Calculated properties

| compound | space group | theory | theoretical electronic band gap [eV] |
|---|---|---|---|
| C12H12Cl12 | No. 2 | DFT-HSE06 | 5.93 |